Computed values

## bare (001) face of TiSi2 in the C54 structure (Strukturbericht notation), reaction HfCl4 → HfCl3* + Cl* at a full inhibitor layer of acetylacetone (enol) (bound by Hacac → C5H7O2* + H*; 2.6 per nm²), slab cell with a surface area of 1.57 nm²
optB88-vdW//r2SCAN+rVV10 results
remark: not checked against measurements; other bonds change too; the inhibitors move aside, over an unknown barrier; the slab has a lower form
reaction energy from the separated reactants to the adsorbed products: 0.22 eV

## step in which adsorbed CHCHCHCCHCHO and adsorbed O react to give adsorbed CHCHCHCCHCO and adsorbed OH on Ir(111)
RPBE//rev-vdW-DF2 results
remark: not checked against measurements
ΔE_rxn (species adsorbed separately): -0.19 eV